With r2SCAN+rVV10, we obtain for the reaction O-H* + O-Ti(NEtMe)3* → (O)2Ti(NEtMe)2* + HNEtMe (later ligand exchange; following O-H* + Ti(NEtMe)4 → O-Ti(NEtMe)3* + HNEtMe; the grafted Ti is bonded to one O of the surface) on OH-terminated anatase TiO2(001) with 4.7 terminal OH groups per nm² (1.28 nm² supercell) (remark: may be largely strain; the starting surface has a lower form) a bond distance of the new Ti-O bond in the product state of 1.88 Å.
With r2SCAN+rVV10, we obtain for the reaction O-H* + Ti(OiPr)4 → O-Ti(OiPr)3* + iPrOH (first ligand exchange) on hydroxylated m-HfO2 ((-111)) with surface densities of 2.3 terminal OH, 2.3 bridging OH and 2.3 H2O per nm² (1.31 nm² supercell) a bond distance of the new Ti-O bond in the product state of 2.05 Å.
Calculations on the reaction O-H* + O-Ti(OEt)3* → (O)2Ti(OEt)2* + EtOH (later ligand exchange; following O-H* + Ti(OEt)4 → O-Ti(OEt)3* + EtOH; the grafted Ti is bonded to one O of the surface) on a-SiO2 surface with an areal OH density of 4.1 × 10¹⁴ cm⁻² (cell area 1.45 nm²) with r2SCAN+rVV10 (remark: may be largely strain; one patch of a glass that a learned potential made) yield a final-state Ti–O bond length (new bond) of 1.87 Å.